Calculated properties

With r²SCAN+rVV10//rev-vdW-DF2, we obtain for HCOOH/Ru(0001) (remark: the same calculation in rev-vdW-DF2 missed its lab check) a chemisorption or physisorption energy (negative if bound) of -1.02 eV and a formation energy (gas-phase references: H2O, CH4, H2) of 1.23 eV.

Calculations on SiF4 on the (101) surface of α-cristobalite SiO2 carrying 4.9 Si–CH3 groups per nm² (coverage 0.61 × 10¹⁴ cm⁻², molecular state) with rev-vdW-DF2//r²SCAN+rVV10 (remark: not checked against measurements) yield an E_slab+ads − E_slab − E_ads,free of -0.17 eV.

Calculations on WF6 adsorbed on the bare (111) facet of Al (coverage 0.91 × 10¹⁴ cm⁻², molecular state) with rev-vdW-DF2 (remark: the same calculation in r2SCAN+rVV10 missed its lab check; partly dissociated, with a bond stretched by over 18%; at best metastable, as a reacted form is lower in r2SCAN+rVV10) yield an E_slab+ads − E_slab − E_ads,free of -1.20 eV.

With RPBE//rev-vdW-DF2, we obtain for AlF3 adsorbed on Rh(211) (remark: the same calculation in rev-vdW-DF2 missed its lab check) a chemisorption or physisorption energy (negative if bound) of -0.88 eV and a formation energy relative to Al(s), HF(g) and H2(g) of -4.39 eV.

With HSE06-D3//r²SCAN+rVV10, we obtain for TiBr4 adsorbed on Cl-terminated Si(100)-(2×1) with one Cl per dimer atom (coverage 0.85 × 10¹⁴ cm⁻², molecular state) (remark: not checked against measurements) an E_slab+ads − E_slab − E_ads,free of -0.50 eV.

Calculations on CO adsorbed on a bare GaN(10-10) slab (coverage 1.01 × 10¹⁴ cm⁻², molecular state) with RPBE-D3//r²SCAN+rVV10 (remark: not checked against measurements) yield an E_slab+ads − E_slab − E_ads,free of -0.58 eV.

Calculations on WO2Cl2/W(110) with r²SCAN+rVV10//rev-vdW-DF2 (remark: the same calculation in rev-vdW-DF2 missed its lab check; a pose with a barely broken bond is lower; some starts fell apart, so it may be short-lived) yield a chemisorption or physisorption energy (negative if bound) of -4.62 eV and an E_form using solid W and HCl, H2O and H2 gases as references of -5.18 eV.

With r²SCAN+rVV10, we obtain for NH2 on β-Ga2O3(010) with a fluorinated surface of 2.9 terminal and 8.7 bridging F per nm² (coverage 0.73 × 10¹⁴ cm⁻², molecular state) (remark: not checked against measurements; the surface is metastable, as it has a lower form) an E_slab+ads − E_slab − E_ads,free of -1.82 eV.